First-principles data

Compound, Space group, Method, Permittivity at 633 nm (ε1), Permittivity at 633 nm (ε2)
tetragonal PdLaSi3, I4mm, DFT-r2SCAN, 3.4, 24